r2SCAN+rVV10 run on amorphous Al2O3 with a surface OH density of 7.2 nm⁻², Cl atom (bonded to Si; one of 2 alike) of intact adsorbed SiCl2, 0.90 nm⁻² coverage (remark: one small patch, and a learned potential made the glass; the surface is metastable, as it has a lower form; at best metastable, as a reacted form is lower; a bond of the surface opens) finished: bond length Cl-Si = 2.12 Å, height above the adsorbate-free surface's top heavy atom = 2.4 Å
r2SCAN+rVV10 run on bare Ir(111), Cl atom (in Cl3Si; bonded to Si; one of 2 alike) of reacted Si2Cl6 (split into Cl2Si (on Ir), Cl3Si (on Ir) and Cl (on Ir)), coverage 0.98 per nm² (remark: other products may be lower) finished: bond length Cl-Si = 2.06 Å, height above the adsorbate-free surface's top heavy atom = 3.7 Å
r2SCAN+rVV10 run on α-cristobalite SiO2(101) with OSiMe3 and OH coverages of 2.4 and 2.4 nm⁻², Cl atom (bonded to Si of the surface) of reacted Cl2 (split into CH3Cl (with CH3 from the slab, with no bond to the surface) and Cl (on Si)), 0.61 nm⁻² coverage (remark: one of several forms of this termination; other products may be lower) finished: bond length Cl-Si (to the surface) = 2.07 Å, height above the adsorbate-free surface's top heavy atom = 0.2 Å
r2SCAN+rVV10 run on 0.25 ML O(hcp)/Ru(0001)-(2×2), Cl atom (bonded to Si, and to Ru of the surface) of intact adsorbed SiCl2, 0.99 nm⁻² coverage (remark: a bond of the surface opens) finished: bond length Cl-Si = 2.22 Å, bond length Cl-Ru (to the surface) = 2.55 Å, height above the adsorbate-free surface's top heavy atom = 1.3 Å
r2SCAN+rVV10 run on Si(100)-(2×1) with two F atoms per dimer, one at each end, Cl atom (bonded to Si of the surface) of reacted HfCl4 (split into Cl3FHf (with F from the slab, on F) and Cl (on Si)), 0.85 nm⁻² coverage (remark: other products may be lower) finished: bond length Cl-Si (to the surface) = 2.05 Å, height above the adsorbate-free surface's top heavy atom = 0.5 Å
r2SCAN+rVV10 run on clean CoSi2(111) surface with Si–Co–Si trilayer termination, Cl atom (bonded to Si and Co of the surface) of reacted GeCl4 (split into Cl3Ge (on Co and Si) and Cl (on Co and Si)), 0.91 nm⁻² coverage (remark: other products may be lower) finished: bond length Cl-Si (to the surface) = 2.15 Å, bond length Cl-Co (to the surface) = 2.40 Å, height above the adsorbate-free surface's top heavy atom = 1.6 Å
r2SCAN+rVV10 run on bare (100) face of TiN, Cl atom (bonded to Si, and to Ti of the surface) of intact adsorbed SiMe3Cl, 0.86 nm⁻² coverage (remark: at best metastable, as a reacted form is lower) finished: bond length Cl-Si = 2.11 Å, bond length Cl-Ti (to the surface) = 2.80 Å, height above the adsorbate-free surface's top heavy atom = 2.7 Å
r2SCAN+rVV10 run on hydroxylated (-111) face of monoclinic-phase HfO2 bearing 2.3 terminal and 2.3 bridging OH groups per square nanometer, Cl atom (in Cl5Si2; bonded to Si, and to Hf of the surface; one of 2 alike) of reacted Si2Cl6 (split into Cl5Si2 (on Hf and O) and Cl (on Hf)), 0.76 nm⁻² coverage (remark: other products may be lower) finished: bond length Cl-Si = 2.16 Å, bond length Cl-Hf (to the surface) = 2.73 Å, height above the adsorbate-free surface's top heavy atom = 0.9 Å